Simulation summary

| crystal | system | theory | remark | reaction energy with each species adsorbed separately [eV] |
|---|---|---|---|---|
| MoCl₅* → MoCl₄* + Cl* on Mo(110) precovered with 8.0 Cl/nm² | 1.12 nm² cell | r2SCAN+rVV10//rev-vdW-DF2 | this method puts whole depositions too far uphill; the layer rearranges into a higher form than its reference, and a lower one may exist; an adsorbed state may be short-lived | -0.19 |
| the reaction Ru(CH3)(Cp)* → Ru(CH3)* + (Cp)* on Ru(0001) | - | rev-vdW-DF2 | this method puts whole depositions too far uphill | -0.43 |